r²SCAN gives NaCdPO₄ (sodium cadmium phosphate) [No. 82] ((100) plane strained biaxially by -1.5%) a lowest optical phonon frequency at Γ (imaginary shown as negative) of 99.14 1/cm, an average high-frequency dielectric constant of 2.468 and a mean long-wavelength refractive index of 1.571. HSE gives FrKCl2 [R-3m] (remark: without LO-TO splitting) an ω_max(Γ) of 140 1/cm. r²SCAN predicts that CLaSi₂Ti₂ [No. 123] has a ΔEf of -0.86 eV atom⁻¹. LDA gives AlFe₂Ga₃O₈ [No. 166] (remark: not the ground state; doubtful: it includes the strain energy of another functional's geometry) a ΔEf of -2.10 eV atom⁻¹. GGA-PBEsol predicts that AlAs₂Ga₃Sb₂ [No. 156] has a ΔEf of -0.21 eV atom⁻¹. r²SCAN+D3(BJ) predicts that At₄La₄Se₃Te [No. 8] has a mean Te-site bond distance (CN = 4) of 3.089 Å. r²SCAN gives Be₂MgSe₄Zn [No. 82] a total (electronic + ionic) dielectric constant of 8.2. PET-OMat-S (machine-learned potential) gives Hf₃PtRu₂ [No. 123] (using the Hf₃Ru₂Ni cell parameters) a lowest optical phonon frequency at Γ (imaginary shown as negative) of 64.81 1/cm. GGA-PBEsol predicts that Al7As5Sb2 [R3m] (remark: doubtful) has an average high-frequency dielectric constant of 10.38 and a mean long-wavelength refractive index of 3.221. LDA predicts that AgGe₂H₆Na [No. 6] has a theoretical minimum vertical band gap of 1.879 eV. optB88-vdW gives Ag2AsS3 [Imm2] a ΔEf of -0.23 eV atom⁻¹. r²SCAN+rVV10 gives AlS (aluminum monosulfide) [No. 166] (using the GaS cell parameters) a mean NN distance of 2.313 Å and a mean Al-site bond distance (CN = 4) of 2.378 Å. HISS gives MnPb [No. 198] a DOS within ~0.2 eV of EF of 0.538 states/eV per atom, a spin polarization near the Fermi level of -31.15 % and a max. atomic spin moment ms of 4.626 μ_B. r²SCAN predicts that La₂O₆SnSr [No. 148] has a ΔEf of -3.01 eV atom⁻¹. HSE gives Cs2NaZnF6 [Fm-3m] (at 8 GPa) (remark: without LO-TO splitting) an ω_max(Γ) of 455 1/cm. TASK gives AgO₄ScSr₂ [No. 123] a CBM effective mass of 1.28 m_0. GGA-PBEsol gives NbRu₃ [No. 139] a (ρλ)_ab of 5.739 10⁻¹⁶ Ω m² and a ρλ product along [001] of 5.281 10⁻¹⁶ Ω m². GGA-PBEsol gives Ag₅AuFr₂S₄ [No. 12] a polycrystalline transverse sound velocity of 1.102 km/s and a Debye temperature derived from elastic moduli of 116.3 K. SevenNet-l3i5+D3(BJ) (machine-learned potential) gives Br₄I₂NbO₂Ta [No. 8] an isotropic shear modulus μ (Hill approximation) of 9.65 GPa, an E_Hill of 25.33 GPa, a maximum zone-centre vibrational frequency of the computational cell of 376.1 1/cm and a Poisson's ratio (Hill) of 0.313. HISS+SOC predicts that Al₄As₂GaSb₃ [No. 160] has a theoretical minimum vertical band gap of 0.599 eV. HSE gives TaW2 [Fd-3m] a theoretical band gap Eg of 0.00 eV. PET-MAD-S 1.6 (machine-learned potential) gives BiNbRu [No. 216] a lowest optical phonon frequency at Γ (imaginary shown as negative) of 168.5 1/cm, a directionally averaged lattice thermal conductivity κL at 300 K of 11.62 W/m-K and a directionally averaged lattice thermal conductivity at 300 K without isotope scattering of 11.74 W/m-K. PBEsol+DMFT gives CuGa₂Pd [No. 225] a highest long-lived on-site d-electron moment in the paramagnetic (PM) phase of 0.004 μ_B, a largest equal-time local magnetic moment of any d shell of 0.716 μ_B and a ratio of the quasiparticle effective mass to the band mass of 1.005. LDA predicts that S₃TaTeW [No. 156] has a DOS within ~0.2 eV of EF of 0.444 states/eV per atom. GGA-PBEsol gives ZrSiN2O [Cc] (remark: doubtful) a directionally averaged hole effective mass (harmonic mean) of 1.897 m_0. PBEsol+U gives SrTeO₄ (strontium tellurate) [No. 166] a CBM effective mass of 0.45 m_0. PET-MAD-S 1.6 (machine-learned potential) predicts that BaPbSO6 [P312] has a lowest optical phonon frequency at Γ (imaginary shown as negative) of 85.42 1/cm. WC predicts that Sc2ZrGaC [P4/mmm] has a DOS within ~0.2 eV of EF of 0.404 states/eV per atom. GGA-PBEsol predicts that AlNbRu₂ [No. 225] ([001] axis strained uniaxially by +1.6%) (remark: without LO-TO splitting) has an ω_max(Γ) of 307 1/cm. PET-OMat-S (machine-learned potential) predicts that CaCo₂Zr [No. 123] (remark: without LO-TO splitting) has an ω_max(Γ) of 239 1/cm. optPBE-vdW predicts that MgSe₂Zn [No. 160] ((0001) plane strained biaxially by +1.5%) has a theoretical minimum vertical band gap of 1.365 eV. GGA-PBEsol gives CrB-type YSi [Cmcm] (-1.5% uniaxial strain along [010]) (remark: without LO-TO splitting) an ω_max(Γ) of 352 1/cm.